First-principles data

gaseous [ZnCl(NMe2)]2 was studied in PBE0-D3(BJ), where its Zn-Cl bond length (central atom to ligand) equals 2.120 angstrom, its Zn-N bond length (central atom to ligand) equals 2.005 angstrom, its partial charge on the central Zn from IAO population analysis equals 1.36 e, its net atomic charge of the central zinc atom by Bader partitioning equals 1.12 e and its central atom–central atom distance equals 2.783 angstrom.
Within optB88-vdW//r2SCAN+rVV10, the reaction [C3H4F3S]* + MoO2Cl2 → Cl* + [C3H4F3S]MoO2Cl at a full inhibitor layer of CF3C2H4SH (bound by CF3C2H4SH + OH* → C3H4SF3* + H2O; 2.7 per nm²), less one molecule per cell, on amorphous Al<sub>2</sub>O<sub>3</sub> with 7.2 OH/nm² (1.11 nm² cell) (remark: not checked against measurements; an unconfirmed saddle; one patch of a glass that a learned potential made; other bonds change too; the slab has a lower form) is found to have a transition-state energy relative to the separated reactants of -1.12 eV and a barrier height measured from the adsorbed state of 0.28 eV.
O-site vacancy in 1:3 In:Zn amorphous oxide (cation atomic ratio) (mean over samples) was studied in r2SCAN + transition-state theory (remark: a learned potential made the glass; not checked against measurements), where its log10 D (cm²/s) at 100 °C, E<sub>F</sub> at the CBM, with trapping in charge state 0 equals -17.8, its log10 D (cm²/s) at 200 °C, E<sub>F</sub> at the CBM, with trapping in charge state 0 equals -14.3, its log10 D (cm²/s) at 300 °C, E<sub>F</sub> at the CBM, with trapping in charge state 0 equals -12.0 and its log10 D (cm²/s) at 400 °C, E<sub>F</sub> at the CBM, with trapping in charge state 0 equals -10.5.
A top Sn atom (originally bonded to 6 F) carrying 2 SCH3 (the surface has 2 F fewer) on SnF4(001) (1.65 nm² cell) was studied in r2SCAN+rVV10 (remark: a state may be metastable), where its Bader atomic charge of Sn equals 2.34 e, its sum of the Bader charges of the ligands equals -0.46 e, its outward displacement of the Sn atom equals 0.42 angstrom, its shortest bond length between the Sn atom and the surface equals 2.09 angstrom and its number of bonds still linking the Sn atom to the surface equals 3.
an intermediate of the gas-phase ligand exchange Pt(CH3)3Cp + AlH3 → PtH(CH3)2Cp + AlH2(CH3) (singlet, with both the old and the new bonds) was studied in PBE0-D3(BJ)//ωB97X-D3(BJ) (remark: not checked against measurements), where its H(298 K) − ΣH(free reactants, 298 K) equals -37.4 kJ mol⁻¹.
Within PBE0-D3(BJ) on r2SCAN+rVV10 geometries, one Ar atom in Al<sub>3</sub>O<sub>3</sub>N glass (at one cell's lowest site, centred 2.08 Å from the nearest atom of the undisturbed glass, closest contact Ar to Al 2.39 Å) (remark: not checked against measurements; a learned potential made the glass) is found to have an incorporation energy E<sub>inc</sub> (free-gas reference, negative means bound) of 2.21 eV.
polar o-phase (Pca21) HfO<sub>2</sub>(001) with RuAl(110) top and bottom contacts shorted together (8 cation planes thick, CsCl-type RuAl strained to fit the film, abrupt single-domain model, polarization counted from cubic fluorite) was studied in r2SCAN+rVV10 (remark: not checked against measurements), where its second in-plane principal strain ε<sub>2</sub> of the electrode lattice-matched to the film (tension positive) equals 1.1 % and its principal strain ε<sub>max</sub> of the electrode constrained to the film lattice (negative if compressive) equals 3.0 %.
An O atom (neighbours Ga at 1.83 Å (which has 4 O), In at 2.11 Å (6 O), In at 2.12 Å (5 O); 2.74 Å from the defect) at an O vacancy holding one H (charge +1; as H on metal; the missing O was bonded to 2 In and 1 Ga; nearest metals Ga at 1.7 Å, In at 2.1 Å, In at 2.8 Å, Ga at 3.1 Å and Ga at 3.2 Å) in In-Ga-O in the amorphous phase (In:Ga at. ratio 1:1) was studied in HSE06 on r2SCAN geometries (remark: such values missed their lab check; a learned potential made the glass; the sign means little, as η is near 1), where its ¹⁷O C_Q equals -5.29 MHz and its quadrupolar asymmetry equals 0.96.
gaseous VH4⁺ (triplet, rearranged, cation of: vanadium tetrahydride) was studied in ωB97X-D3(BJ), where its net Hirshfeld charge on the V atom equals 0.80 e, its Hirshfeld partial charge on each hydrogen atom equals 0.05 e, its Hirshfeld atomic spin population of vanadium equals 1.99 and its Hirshfeld spin population per H atom equals 0.00.
Within r2SCAN on r2SCAN+rVV10 geometries, a surface O atom (bonded to Ga and In, and to Ga of the adsorbate; 0.4 Å below the adsorbate-free surface's top heavy atom) beside the adsorbed product of the step O-GaMe2* + H2O → O-GaMe(OH)* + CH4 (earlier: GaMe3 binds at O-H and loses Me as CH4) on amorphous InGaZnO4 with 6.9 OH per nm² (coverage 0.86 per nm²) (remark: one small patch, and a learned potential made the glass; the surface is metastable, as it has a lower form; the product may have lower forms) is found to have a Bader charge on O in the ground state of -1.29 e and a Bader atomic charge q(O) in the core-hole final state, hole charge counted of -0.79 e.
Within transition-state theory on optB88-vdW//r2SCAN+rVV10, the reaction MoCl5 → MoCl4* + Cl* at a full inhibitor layer of trimethylamine (bound by NMe3 → C3H8N* + ½ H2; 3.4 per nm²), less one molecule per cell, on clean tungsten (110) surface (1.48 nm² cell, gas at 10 Pa) (remark: not checked against measurements; an unconfirmed saddle; with estimated vibrations) is found to have a log10 of the reaction probability at 400 °C of 0.0.
Within r2SCAN+rVV10, EtCOOH adsorbed on bare monoclinic WO3(001) (coverage 0.92 per nm², intact) is found to have a closest bonding distance of adsorbate O to surface W of 2.18 angstrom, a H-bond distance (shortest), adsorbate O-H donor, H···O acceptor of 1.74 angstrom, a largest change in C–O bond distance upon adsorption of -0.049 angstrom, a largest change in O–H bond distance upon adsorption of 0.025 angstrom and a maximum change in C–C bond length upon adsorption of 0.019 angstrom.
Within rev-vdW-DF2, the reaction NH3* + O* → NH2* + OH* on Al-terminated γ-TiAl(110) (remark: not checked against measurements) is found to have a reaction energy with each species adsorbed separately of 0.67 eV.
Within harmonic transition-state theory on RPBE//rev-vdW-DF2, the reaction CHNH* → CNH* + H* on Si-terminated TaSi2(10-12) (remark: the surface itself rearranges) is found to have a log10 of the forward rate constant in s⁻¹ at 200 °C of 2.7, a log10 of the forward rate constant in s⁻¹ at 300 °C of 4.7, a log10 of the forward rate constant in s⁻¹ at 400 °C of 6.1 and a log10(k<sub>rev</sub>/s⁻¹) at 300 °C, per site at unit coverages of 4.9.
An ordered monolayer of the amine C10H6F17N (R-NH2 → RNH2*, R = 1H,1H,2H,2H-perfluorodecyl) on HfO<sub>2</sub>(001) (monoclinic, clean surface) (1.9 molecules per nm², 1 per cell) was studied in rev-vdW-DF2 (remark: this kind of calculation missed its lab check; such tilts were far too large), where its tilt angle of the tails relative to the surface normal equals 64 °.
Within ωB97X-V, the pre-reaction complex of the gas-phase ligand exchange MoOF<sub>4</sub> + Al(CH<sub>3</sub>)<sub>2</sub>Cl → MoOClF<sub>3</sub> + Al(CH<sub>3</sub>)<sub>2</sub>F (singlet) is found to have a molybdenum–carbon interatomic distance for the additional bond joining the reactants of 2.59 angstrom, a Mayer bond order (MBO) of the additional Mo–C bond linking the reactants of 0.45 and an overall charge on the first reactant's atoms by Hirshfeld (stockholder) partitioning of 0.13 e.
An O atom (neighbours Zn at 1.89 Å (which has 4 O), Zn at 1.98 Å (3 O), Zn at 2.05 Å (4 O), Zn at 2.27 Å (4 O); 2.54 Å from the defect) at an O vacancy holding two H (charge 0; as two H on metals; the missing O was bonded to 1 In and 3 Zn; nearest metals Zn at 1.8 Å, In at 2.1 Å, Zn at 2.1 Å, Zn at 2.6 Å and Zn at 3.5 Å) in amorphous In-Ga-Zn-O (In:Ga:Zn = 1:1:2) was studied in LAK on r2SCAN geometries (remark: such values missed their lab check; a learned potential made the glass), where its ¹⁷O C_Q equals 1.64 MHz and its quadrupolar asymmetry equals 0.49.
an O dangling bond (one Al back-bond) near the a-Al<sub>2</sub>O<sub>3</sub>/1L-WSe<sub>2</sub> interface (1.0 Å into the amorphous Al2O3 from interface 2) was studied in HISS (remark: one site in one model; one charge is only metastable; not converged with the cell's size; the same calculation in HSE06 missed its lab check), where its CTL (+1/0) referenced to the VBM of single-layer WSe<sub>2</sub> equals -0.04 eV.
Within r2SCAN+rVV10, a Cl atom (bonded to Al, and to Ti of the surface; one of 3 alike) of intact adsorbed AlCl3 on clean C54-TiSi<sub>2</sub>(001) slab (coverage 0.64 per nm²) (remark: the thin slab distorts; the surface is metastable, as it has a lower form; at best metastable, as a reacted form is lower; a bond of the surface opens) is found to have a length of the Cl–Al bond of 2.33 angstrom, a d(Cl–Ti_surf) of 2.52 angstrom and a vertical distance above the highest heavy atom of the adsorbate-free surface of 2.3 angstrom.
The Ru_Al-O_i pair in Al (Fm-3m, cubic) (108-site supercell, 3.37 Å apart, sharing 2 host neighbours, O beside 4 Al) was studied in RPBE on rescaled r2SCAN geometries (remark: not checked against measurements; takes r2SCAN's k-mesh correction, which is too large for this functional; may not be converged with the k-mesh), where its binding energy of the complex (positive if association is favoured) equals 0.069 eV.
Within binary-encounter-Bethe (BEB) theory on Hartree-Fock orbitals with an ωB97M-V threshold, gaseous Mn(CO)5 (name: pentacarbonylmanganese) (remark: not checked against measurements; its ionization threshold is unsure; Hartree-Fock's electronic state may differ from DFT's) is found to have a total ionization cross section at an incident electron energy of 50 eV of 12.5 Å², a total ionization cross section at an incident electron energy of 70 eV of 14.4 Å², a total ionization cross section at an incident electron energy of 100 eV of 15.1 Å², a total ionization cross section at an incident electron energy of 200 eV of 13.5 Å², a total ionization cross section at an incident electron energy of 500 eV of 8.67 Å² and a total ionization cross section at an incident electron energy of 1000 eV of 5.47 Å².
Within r2SCAN, CoSi<sub>2</sub> (Fm-3m, cubic) (fluorite-type structure, under a constant hydrostatic pressure of 8 GPa, in tension along [111], other stresses relaxed, stress and strain counted from the hydrostatic state) (remark: the structure may change to another form before the highest stress) is found to have a length of the most stretched Si–Si bond at 10% tensile strain of 2.838 angstrom, a length of the most stretched Si–Si bond at 12.5% tensile strain of 2.886 angstrom, a length of the most stretched Si–Si bond at 15% tensile strain of 2.929 angstrom, a length of the most stretched Si–Si bond at 17.5% tensile strain of 2.974 angstrom, a length of the most stretched Si–Si bond at 20% tensile strain of 3.010 angstrom and a length of the most stretched Si–Si bond at 22.5% tensile strain of 3.047 angstrom.
rutile TiO2 with 2 Al for Ti and 1 O vacancy in 8 formula units (lowest arrangement found, (101) film strained 50% of the way to the lattice of IrO2, space group P1) was studied in PBEsol (remark: not checked against measurements), where its E(strained) − E(stress-free) equals 0.9 meV per formula unit, its mean in-plane stress (positive for tension) equals -0.3 GPa, its in-plane strain imposed via the basal lattice parameter (positive = tensile) equals -0.83 % and its in-plane strain ε<sub>∥</sub> applied via c (> 0 for tension) equals 3.51 %.
The reaction N-H* + SiH3(NiPr2) → N-SiH2(NiPr2)* + H2 (SiH3(NiPr2) = (diisopropylamino)silane) on amorphous Si<sub>3</sub>N<sub>4</sub> with surface densities of 4.3 NH<sub>2</sub> and 4.3 NH per nm² (1.16 nm² cell) was studied in HSE06-D3(BJ)//r2SCAN+rVV10 (remark: r2SCAN+rVV10 missed its lab check on barriers; a lower path may exist; its edge-sharing tetrahedra may be unusually reactive; one patch of a glass that a learned potential made; the slab has a lower form), where its barrier height measured from the adsorbed state equals 1.33 eV and its transition-state energy relative to the separated reactants equals 0.52 eV.
Within LDA, Si-alloyed anatase TiO<sub>2</sub> with 1 Si on the Ti sublattice per 8 formula units ((001) film at -2% biaxial strain, space group P2, the ideal anatase cell's axes a ≤ b, single domain at 0 K and fixed strain) (remark: the same calculation in r2SCAN+rVV10 missed its lab check) is found to have a Tr(ε<sub>static</sub>)/3 of 27.1, an out-of-plane static dielectric constant of 23.7, a static relative permittivity along the a axis of 28.8, a static κ along the b axis of 28.8 and a c-axis static κ of 23.7.
Within r2SCAN+rVV10, the reaction P (adatom) + As (top layer) → P (top layer) + As (adatom) (an adatom's exchange into the top layer) on clean arsenic-terminated silicon (001) surface, 2×1 (2.36 nm² cell) is found to have a lower bound on the imaginary frequency of the transition state of 77 cm^-1.
the gas-phase reaction Cu(dmap)2 → Cu(CH3N(CH2)CH2CH(CH3)O) + Hdmap (Hdmap: 1-dimethylamino-2-propanol, dmap: 1-dimethylamino-2-propoxide) was studied in transition-state theory on ωB97M-V//PBE0-D3(BJ) with Lindemann falloff (remark: this method missed its lab check on main-group rates; the saddle lies below the separated products), where its log10(k<sub>uni</sub>/s⁻¹) at 300 °C, 100 Pa N<sub>2</sub> buffer gas equals -5.2.
An O atom (neighbours Ga at 1.87 Å (which has 4 O), Ga at 1.88 Å (3 O), In at 2.24 Å (5 O); 3.18 Å from the defect) at an O vacancy (charge +1; the missing O was bonded to 2 In and 1 Ga; nearest metals Ga at 1.9 Å, In at 2.1 Å, In at 2.4 Å, Ga at 3.0 Å and Ga at 3.4 Å) in amorphous In-Ga oxide (In:Ga = 1:2) was studied in LAK on r2SCAN geometries (remark: not checked against measurements; a learned potential made the glass; this form is never the stable one in HSE06), where its isotropic hyperfine interaction constant of the ¹⁷O nucleus equals -37.4 MHz, its smallest-magnitude ¹⁷O A-tensor principal component equals -25.8 MHz, its intermediate-magnitude principal value of the ¹⁷O hyperfine tensor equals -26.1 MHz and its largest-magnitude principal component of the oxygen-17 hyperfine interaction equals -60.3 MHz.
Si–N bond cleavage in the silicon oxynitride cluster model Si(OSiH<sub>3</sub>)<sub>3</sub>-NHSiH<sub>3</sub> by OH⁻ in aqueous solution (3 further explicit waters, etchant at 1 mol/L, associative path) was studied in LC-ωPBE-D3(BJ)/SMD//B3LYP-D4 (remark: this method missed its lab check; ωB97M-V's Si-N barriers are far below those from measured etch rates), where its Gibbs free energy barrier at 25 °C (largest rise from the reactants or any preceding minimum) equals 48.9 kJ mol⁻¹ and its log10 of the Eyring rate constant per bond (s⁻¹) at 25 °C and 1 M etchant equals 4.2.
The etch step (*O)SiF3 + CHF3(g) → *OCHF2 + SiF4(g) (CHF3 breaking the last Si-O back bond; once the site has reacted with 2 HF) on α-cristobalite SiO<sub>2</sub>(101) at a single-silanol coverage of 4.9 groups/nm² (1.63 nm² cell) was studied in r2SCAN+rVV10 (remark: charges from the smooth valence density), where its q<sub>Bader</sub>(reacting Si) at the TS equals 3.32 e, its q<sub>Bader</sub>(reacting O) at the TS equals -1.56 e, its q<sub>Bader</sub>(reacting C) at the TS equals 1.59 e and its q<sub>Bader</sub>(reacting F) at the TS equals -0.84 e.
Al_Ni in NiSi<sub>2</sub>(111) (Si-terminated, site depth 0.7 Å) was studied in rev-vdW-DF2 (remark: this method missed its lab check on pure metals; reference state: metastable, as a structure with a displaced host atom lies lower), where its impurity segregation energy, E(this site) − E(same site type 3.8 Å deep) equals -1.02 eV.
Within BEEF-vdW on rescaled rev-vdW-DF2 geometries, Al in place of one Si atom 4.5 Å below the Si-terminated hexagonal MoSi2(10-11) surface (remark: the same calculation in rev-vdW-DF2 missed its lab check on pure metals) is found to have an Al_Si defect formation energy with chemical potentials from solid Al and solid Si of 0.08 eV.